Computed values

r2SCAN on r2SCAN+rVV10 geometries run on hydroxylated (0001) surface of wurtzite ZnO with 5.6 bridging OH groups per nm², Sn atom (in C5H15N2Sn; bonded to 2 N and C, and to 2 O of the surface) of the adsorbed product of the step O-H* + SnMe(NMe2)3 → O-SnMe(NMe2)2* + HNMe2, 0.92 nm⁻² coverage (remark: the slab has an unscreened polarization field; the product may have lower forms) finished: atoms-in-molecules (AIM) charge on Sn in the ground state = 2.12 e, Bader charge of Sn with the core hole (hole charge included) = 2.33 e, change in adsorbate Bader electron population from the ground state to the core-hole state (overestimates electron transfer) = 0.33
r2SCAN ΔSCF on r2SCAN+rVV10 geometries run on pristine GaN(101̄0), F atom (bonded to Mo, and to Ga of the surface; F-Mo 2.11 Å, F-surface Ga 2.04 Å; one of 2 alike) of intact adsorbed MoF6, 1.01 nm⁻² coverage (remark: not checked against measurements) finished: F 1s BE shift (reference: F attached to Mo in MoF₆ vapor) = -3.59 eV, initial-state component of the F 1s binding energy shift with respect to F bound to Mo in gaseous MoF₆ = -2.01 eV, F 1s core-level shift minus its initial-state part, relative to F bonded to Mo in gas-phase MoF₆ = -1.58 eV
ωB97M-V/C-PCM//B3LYP-D4 run on the aqueous cleavage of the Ge-O bond of Ge(OH)3-OH by F⁻, 3 further explicit waters, etchant at 1 mol/L, associative path (remark: this method missed its lab check) finished: Gibbs energy of activation Δ‡G for TS1 measured from the isolated reactants (formation of the Ge-F bond, 25 °C) = 13.3 kJ/mol, G_rel of the intermediate (adduct, 25 °C, separated reactants as reference) = -4.9 kJ/mol, relative Gibbs energy of TS2 at 25 °C (Ge-O cleavage and 2 H transfers, separated reactants set to zero) = 53.1 kJ/mol, ΔG(separated reactants → product complex) at 25 °C = 31.2 kJ/mol
r2SCAN+rVV10 run on a bilayer of SnSSe (S-Sn-Se from the bottom) on PtSe2 with its upper layer shifted 5/12 of the cell's long diagonal from AbC CaB stacking, sites lettered from the bottom, anions in capitals, strained to a common lattice, AbC AbC is at 1/3 (remark: not checked against measurements) finished: ΔE relative to AbC AbC stacking = 12.61 meV per unit cell, van der Waals gap (distance between facing atomic planes) = 3.059 Å, electrostatic potential difference (vacuum above minus vacuum below) = 338.8 mV
r2SCAN on HSE06 geometries run on zinc-blende gallium phosphide, Si on the Ga site next to Te on the P site (SiGa–TeP), charge +1, spin 1/2, about C3v symmetry, nucleus: Te with 3 Ga at 2.64 Å and 1 Si at 2.87 Å, part of the defect, 2.87 Å from the atom with the most spin (remark: this charge is never the stable one; the isotropic part lacks core polarization; in a test radical the isotropic part was over 25% off the all-electron value) finished: isotropic ¹²⁵Te hyperfine coupling a = -1183 MHz, anisotropic ¹²⁵Te hyperfine constant b (A∥ = a + 2b) = -21.9 MHz
optB88-vdW//rev-vdW-DF2 run on Si₂Cl₆* dissociation to 2 SiCl₃* on NiSi(111) (mixed Ni/Si termination) with a CH₂CHCH₂ coverage of 1.7 nm⁻², surface cell area 1.16 nm² (remark: the same calculation in rev-vdW-DF2 missed its lab check on clean surfaces' barriers; the layer rearranges into a higher form than its reference, and a lower one may exist; DFT didn't follow the whole path; the clean surface's value is doubtful; it binds differently on the clean surface) finished: ETS(covered) − ETS(clean), both relative to the gas phase = 0.33 eV
r2SCAN on HSE06 geometries run on α-Al2O3 in R-3c, Ga on Al's site next to a vacancy of Al, charge 0, spin 3/2, about C1 symmetry, nucleus: O with 3 Al at 1.85 to 2.06 Å and 1 Ga at 2.05 Å, 2.34 Å from the atom with the most spin (remark: a state with opposed spins is lower; the ground state is unsure) finished: ¹⁷O quadrupolar coupling constant CQ = 3.29 MHz, net spin within the atom's Voronoi cell = 0.145 electrons
RPBE on rescaled r2SCAN geometries run on one oxygen atom introduced into the amorphous Ti₄₇N₃₃O₂₀ structure, single cell, highest saddle point on the lowest-barrier percolation path, Ti neighbors at 2.02, 2.02 and 2.28 Å, no ZPE correction (remark: not checked against measurements; a cell of the glass isn't fully settled; the settled glass's own saddles weren't calculated, which makes the barrier unsure; one hop may have a higher saddle; exchange with the host's own atoms wasn't searched, and may be easier; for H in metallic glasses such barriers are mostly above the measured ones; a learned potential made the glass) finished: permeation activation energy EP per atom relative to O₂ gas in its triplet state = -1.65 eV
hybrid DFT (HSE06) run on rutile titanium dioxide in P4₂/mnm, Pd on the Ti site (PdTi), charge +1, spin 1/2, about C1 symmetry, nucleus: Ti with 6 O at 1.82 to 2.19 Å, 2.19 Å from the atom with the most spin (remark: not checked against measurements; a lower, rearranged state exists) finished: ⁴⁷Ti quadrupolar coupling constant = -19.8 MHz, electric field gradient asymmetry parameter = 0.83
hybrid DFT (HSE06) run on hexagonal lanthanum oxide, Bᵢ diffusion, path: the lowest for long-range travel within one plane, charge -1 (remark: a change of spin could lower the barrier; a rival form or path lies close; the supercell may bias an open shell's anisotropy; not checked against measurements) finished: lowest principal value of the migration dipole tensor, P_saddle − ⟨P_ground⟩ with the ground state averaged over its orientations (positive when it dilates the lattice) = -12.2 eV, middle eigenvalue of ΔP = P_saddle − ⟨P_ground state⟩, with ⟨ ⟩ the average over orientations (positive for lattice expansion) = -7.9 eV, ΔP_max, largest principal elastic dipole of the transition state after subtracting the orientation-averaged ground-state dipole (positive for dilatation of the crystal) = -3.2 eV
PBE0-D3(BJ) on a saddle from the learned potential OrbMol-v2 run on the gas-phase insertion Ta(CH3)3Cl2 + SiF2 → Ta(SiF2CH3)(CH3)2Cl2 (remark: not checked against measurements; DFT didn't confirm this saddle) finished: electronic energy of the singlet transition state relative to the separated reactants = -23.9 kJ/mol
HSE06 on r2SCAN geometries run on amorphous indium-gallium oxide (1:2 In:Ga), O atom (bonded to 2 In and 2 Ga; 3.71 Å from the defect) at an O vacancy holding one H (charge -1; as H on metal; the missing O was bonded to 1 In and 3 Ga; nearest metals Ga at 1.4 Å, Ga at 2.0 Å, Ga at 2.3 Å, In at 3.1 Å and Ga at 3.3 Å) (remark: such values missed their lab check; a learned potential made the glass; metals trap two of the electrons, and in HSE06 such forms are almost never as stable as charge +1) finished: ¹⁷O quadrupolar coupling constant C_Q = -4.12 MHz